Simulation summary

Within HSE06, AcBr3 (actinium bromide) (space group P63/m, No. 176) is found to have a theoretical direct gap Eg^dir of 5.17 eV.